transition-state theory on r2SCAN+rVV10 gives the reaction MoO2Cl2 → MoO2Cl* + Cl* at a full inhibitor layer of acetic acid (bound by AcOH → C2H3O2* + H*; 3.2 per nm²), less one molecule per cell, on bare C54-TiSi2(001) (1.57 nm² cell, gas at 10 Pa) (remark: not checked against measurements; the slab has a lower form; with estimated vibrations) a log10 of the prefactor of the reaction from the adsorbed state in s⁻¹ at 400 °C of 13.2 and a base-10 logarithm of the unimolecular rate constant from the adsorbed state in s⁻¹ at 400 °C of 12.7.
transition-state theory on r2SCAN+rVV10 gives the reaction MeSO3H → CH3O3S* + H* (by C-H scission; MeSO3H = methanesulfonic acid) on bare Cu(111) surface (supercell area 0.88 nm², p_gas = 10 Pa) (remark: this method missed its lab check on sticking probabilities; with estimated vibrations) a log10 of the prefactor of the reaction from the adsorbed state in s⁻¹ at 250 °C of 12.7 and a base-10 logarithm of the unimolecular rate constant from the adsorbed state in s⁻¹ at 250 °C of 0.4.
transition-state theory on r2SCAN+rVV10 predicts that the reaction [CHO2]* + Ru(EtCp)2 → EtCp* + [CHO2]Ru(EtCp) (Ru(EtCp)2 = bis(ethylcyclopentadienyl)ruthenium) at a full inhibitor layer of HCOOH (bound by HCOOH + NH2* → CHO2* + NH3; 4.3 per nm²) on amorphous Si3N4 with 4.3 NH2 and 4.3 NH per nm² (1.16 nm² cell, gas at 10 Pa) (remark: not checked against measurements; a higher saddle may lie on the way; from a constrained structure, not a true saddle; its edge-sharing tetrahedra may be unusually reactive; one patch of a glass that a learned potential made; the slab has a lower form; with estimated vibrations) has a log10 of the prefactor of the reaction from the adsorbed state in s⁻¹ at 250 °C of 12.9 and a base-10 logarithm of the unimolecular rate constant from the adsorbed state in s⁻¹ at 250 °C of -27.5.
transition-state theory on r2SCAN+rVV10 predicts that the reaction Mo(NtBu)2(NMe2)2 → Mo(NtBu)(NMe2)2* + NtBu* (Mo(NtBu)2(NMe2)2 = bis(tert-butylimido)bis(dimethylamido)molybdenum) at a full inhibitor layer of butylphosphonic acid (bound by BuPO3H2 → PC4H10O3* + ½ H2; 5.9 per nm²), less one molecule per cell, on bare Mo(110) surface (supercell area 1.54 nm², p_gas = 10 Pa) (remark: not checked against measurements; a structure isn't fully relaxed; a surface atom is drawn up, over an unknown barrier; from a constrained structure, not a true saddle; its electronic state is in doubt; the reference layer relaxed to a lower form; with estimated vibrations) has a log10 of the prefactor of the reaction from the adsorbed state in s⁻¹ at 250 °C of 9.5 and a base-10 logarithm of the unimolecular rate constant from the adsorbed state in s⁻¹ at 250 °C of -64.0.
transition-state theory on r2SCAN+rVV10 predicts that the reaction MoCl5 → MoCl4* + Cl* at a full inhibitor layer of (dimethylamino)dimethyl(octyl)silane (bound by SiMe2(nOct)(NMe2) + H* → SiC10H23* + C2H7N; 2.7 per nm²), less one molecule per cell, on a-Al2O3 (7.2 OH/nm²) (supercell area 1.11 nm², p_gas = 10 Pa) (remark: not checked against measurements; energies may be too low, as the slab itself rearranged; from a constrained structure, not a true saddle; one patch of a glass that a learned potential made; the slab has a lower form; the top may be a constrained point on the way into the layer; with estimated vibrations) has a log10 of the prefactor of the reaction from the adsorbed state in s⁻¹ at 400 °C of 11.0 and a base-10 logarithm of the unimolecular rate constant from the adsorbed state in s⁻¹ at 400 °C of 9.3.
transition-state theory on r2SCAN+rVV10 predicts that the reaction O-[C3H9Si]* + MoO2Cl2 → O-MoOCl2(O[C3H9Si])* at a full inhibitor layer of (dimethylamino)trimethylsilane (bound by SiMe3(NMe2) + H* → SiC3H9* + C2H7N; 3.9 per nm²), less one molecule per cell, on a-Ta2O5 (4.7 OH/nm²) (supercell area 1.27 nm², p_gas = 10 Pa) (remark: not checked against measurements; one patch of a glass that a learned potential made; the slab has a lower form; with estimated vibrations) has a log10 of the prefactor of the reaction from the adsorbed state in s⁻¹ at 400 °C of 13.2 and a base-10 logarithm of the unimolecular rate constant from the adsorbed state in s⁻¹ at 400 °C of -2.2.
transition-state theory on r2SCAN+rVV10 predicts that the reaction O-H* + HfCl4 → O-HfCl3* + HCl at a full inhibitor layer of pyrrole (bound by pyrrole + OH* → C4H4N* + H2O; 3.3 per nm²) on a-HfO2 (6.7 OH/nm²) (supercell area 1.19 nm², p_gas = 10 Pa) (remark: not checked against measurements; from a constrained structure, not a true saddle; one patch of a glass that a learned potential made; the true top may be higher; with estimated vibrations) has a log10 of the prefactor of the reaction from the adsorbed state in s⁻¹ at 250 °C of 13.1 and a base-10 logarithm of the unimolecular rate constant from the adsorbed state in s⁻¹ at 250 °C of 3.3.
transition-state theory on r2SCAN+rVV10 gives the reaction [CH2O]* + Mo(PhEt)2 → [CH2O]Mo(PhEt)* + PhEt (Mo(PhEt)2 = bis(ethylbenzene)molybdenum) at a full inhibitor layer of trimethoxy(propyl)silane (bound by Si(nPr)(OMe)3 → SiC5H13O2* + CH2O* + ½ H2; 2.0 per nm²) on bare W(110) surface (supercell area 1.48 nm², p_gas = 10 Pa) (remark: not checked against measurements; from a constrained structure, not a true saddle; the true top may be higher; with estimated vibrations) a log10 of the prefactor of the reaction from the adsorbed state in s⁻¹ at 250 °C of 11.6 and a base-10 logarithm of the unimolecular rate constant from the adsorbed state in s⁻¹ at 250 °C of -8.6.